Computed values

Ba2SrCl6 [P-62m], S substituting for Cl (12-fold site), 8.33% S / LDA / net spin magnetic moment per cell 1 μ_B / largest on-site spin moment 0.401 μ_B
Ga6S6TeSe2 [C2/m] / rev-vdW-DF2 / density of states N(E) averaged over approximately EF ± 0.4 eV 0.231 states/eV per atom
Zr3AlC2 MAX phase [P63/mmc], Hg substituting for Al, 1 in 6 / LDA (remark: doubtful: it includes the strain energy of another functional's geometry) / ΔE_sub 0.1 eV
Pd8Au [I4/mmm], (100) surface, 8.3 Å film / EAM (force field) / surface formation energy 1.7 J m-2
In7As5Sb2 [Immm], neutral arsenic vacancy (site 1 of 3), 28-atom simulation cell, with respect to the elemental phases / HSE06 (remark: doubtful: it includes the strain energy of another functional's geometry) / ΔEf -0.2 eV
VCoPtPd intermetallic [I-4m2], (100) surface plane, t_film = 3.7 Å / PBEsol (remark: doubtful) / total magnetic moment per atom 0.0 μ_B/atom
RhBi2 [P21/c], (001) surface, 12.3 Å film / mBEEF / work function φ 4.4 eV
CrRh5 intermetallic [Cm] / PBEsol / lattice parameter a 9.728 Å / unit cell dimension b 2.670 Å / c lattice constant 6.269 Å / crystallographic density Dx 11.92 g cm⁻³ / avg. NN distance rNN 2.574 Å / conventional unit cell angle β 104.3 deg